La<sub>3</sub>P<sub>2</sub> (space group R-3m, No. 166) by PBEsol => lowest optical phonon at the zone centre (negative if imaginary) 62.95 cm⁻¹
Rh<sub>2</sub>AgSn<sub>2</sub> (space group P4/mbm, No. 127) by MACE-MPA-0 (machine-learned potential) => lowest optical phonon at the zone centre (negative if imaginary) 44.76 cm⁻¹
ordered Sc<sub>0.25</sub>In<sub>0.5</sub>Al<sub>0.25</sub>N (space group I-4, No. 82) by PBEsol => lowest optical phonon at the zone centre (negative if imaginary) 136.9 cm⁻¹
MoPd<sub>7</sub> (space group I4/mmm, No. 139) by PBEsol => lowest optical phonon at the zone centre (negative if imaginary) 109.7 cm⁻¹
Mo<sub>2</sub>CSi (space group P-6m2, No. 187) by PBEsol => lowest optical phonon at the zone centre (negative if imaginary) 191.0 cm⁻¹
BaSr<sub>2</sub>Ag<sub>6</sub> (space group P6/mmm, No. 191) by PET-OMat-S (machine-learned potential) => lowest optical phonon at the zone centre (negative if imaginary) 50.22 cm⁻¹
NiAuSnSb (space group P3m1, No. 156) by MACE-MPA-0 (machine-learned potential) => lowest optical phonon at the zone centre (negative if imaginary) 71.42 cm⁻¹
Ni<sub>2</sub>GaSi (space group P4/mmm, No. 123) by MACE-MPA-0 (machine-learned potential) => lowest optical phonon at the zone centre (negative if imaginary) 113.4 cm⁻¹
Hf2VC3 (space group P-3m1) by PET-OMat-S (machine-learned potential) => lowest optical phonon at the zone centre (negative if imaginary) 121.5 cm⁻¹
Ta5Co (space group C2/m) by MACE-MPA-0 (machine-learned potential) => lowest optical phonon at the zone centre (negative if imaginary) 83.86 cm⁻¹
MgZr<sub>6</sub>Bi<sub>2</sub> (space group P-62m, No. 189) by SevenNet-0 (machine-learned potential) => lowest optical phonon at the zone centre (negative if imaginary) 66.36 cm⁻¹
SrZn2In (space group R3m) by PBEsol => lowest optical phonon at the zone centre (negative if imaginary) 69.71 cm⁻¹